formula & symmetry & system & theory & ²⁷Al quadrupolar coupling constant [MHz] & Voronoi atomic spin population ρ [electrons] \\
\hline
2H-AlN & - & C-Ga pair (C$_{\mathrm{N}}$–Ga$_{\mathrm{Al}}$), charge 0, spin 1/2, about C1 symmetry, nucleus: Al with 3 N at 1.87 to 1.89 Å and 1 C at 2.04 Å, 2.04 Å from the atom with the most spin & r2SCAN on HSE06 geometries & 9.59 & 0.083 \\
α-Al2O3 & R-3c & Ge on Al's site next to La on Al's site, charge +2, spin 1/2, about C1 symmetry, nucleus: Al with 6 O at 1.78 to 2.03 Å, 1.99 Å from the atom with the most spin & PBEsol on HSE06 geometries & -5.31 & -0.005 \\